Computed values

formula; space group; functional; m*h,b [mₑ]; hole effective mass along [001] [mₑ]; a-axis hole effective mass [mₑ]
SrAmO₄; Pbcm, orthorhombic; r²SCAN; 2.2; 5.6; 6.0